Computed values

## Ba2PrPaO6 (P21/c)
r2SCAN results
ΔE(VB1–VB2): 0.00 eV

## RbLiPdF6 (P312)
r2SCAN results
ΔE(VB1–VB2): 0.00 eV

## RaThP2 (R-3m)
r2SCAN+rVV10 results
ΔE(VB1–VB2): 0.00 eV

## C11H7ClO3 (P-1)
r2SCAN+rVV10 results
ΔE(VB1–VB2): 0.01 eV

## SrMgSnSe4 (Fdd2)
r2SCAN+rVV10 results
ΔE(VB1–VB2): 0.00 eV

## yttrium zirconate (C2/m)
r2SCAN results
ΔE(VB1–VB2): 0.03 eV

## C15H10Br4N2 (P-1)
r2SCAN+rVV10 results
ΔE(VB1–VB2): 0.04 eV

## C7H9NO (Pc)
r2SCAN+rVV10 results
ΔE(VB1–VB2): 0.00 eV

## Cs2RbHoCl6 (P21/c)
r2SCAN+rVV10 results
ΔE(VB1–VB2): 0.00 eV

## KLiHgTe2 (I-4m2)
r2SCAN+rVV10 results
ΔE(VB1–VB2): 0.00 eV

## diyttrium tritelluride (C2/m)
r2SCAN+rVV10 results
ΔE(VB1–VB2): 0.00 eV

## SmCuOTe (P4/nmm)
r2SCAN results
ΔE(VB1–VB2): 0.00 eV

## C6H18Si2Te (C2/c)
r2SCAN+rVV10 results
ΔE(VB1–VB2): 0.00 eV

## Ti2FePtSb2 (I-42d)
r2SCAN results
ΔE(VB1–VB2): 0.00 eV

## C12H11N2O8V (P21/m)
r2SCAN+rVV10 results
ΔE(VB1–VB2): 0.37 eV

## Rb2PBr5 (I4mm)
r2SCAN+rVV10 results
ΔE(VB1–VB2): 0.79 eV

## Cs2Sc2TiSe6 (C2/m)
r2SCAN+rVV10 results
ΔE(VB1–VB2): 0.00 eV

## Li2TaNbRu2Si2 (P-4m2)
r2SCAN results
ΔE(VB1–VB2): 0.01 eV

## NaSr2IO6 (P21/c)
r2SCAN results
ΔE(VB1–VB2): 0.00 eV

## HgAsO3 (P-31m)
r2SCAN results
ΔE(VB1–VB2): 0.77 eV

## Na2Hf(OH)6 (R-3)
r2SCAN+rVV10 results
ΔE(VB1–VB2): 0.00 eV

## RbBaTaO4 (P21/m)
r2SCAN+rVV10 results
ΔE(VB1–VB2): 0.07 eV

## AuPClF3 (Pnma)
r2SCAN+rVV10 results
ΔE(VB1–VB2): 0.00 eV

## RbLaMo2O8 (P4/nnc)
r2SCAN results
ΔE(VB1–VB2): 0.00 eV

## LiMgScBr6 (P-31c)
r2SCAN+rVV10 results
ΔE(VB1–VB2): 0.08 eV

## Na2YWO4(PO4) (Ibca)
r2SCAN results
ΔE(VB1–VB2): 0.00 eV

## Cs2SrMgI6 (Fm-3m)
r2SCAN+rVV10 results
ΔE(VB1–VB2): 0.00 eV

## LiHoS2 (R-3m)
r2SCAN results
ΔE(VB1–VB2): 0.05 eV

## K2Na2CeO4 (C2/m)
r2SCAN results
ΔE(VB1–VB2): 0.08 eV

## chalcopyrite zinc germanium dinitride
r2SCAN results
ΔE(VB1–VB2): 0.09 eV

## CsBiF4 (Cmcm)
r2SCAN results
ΔE(VB1–VB2): 1.48 eV

## BaHgBe2F8 (C2/m)
r2SCAN results
ΔE(VB1–VB2): 0.26 eV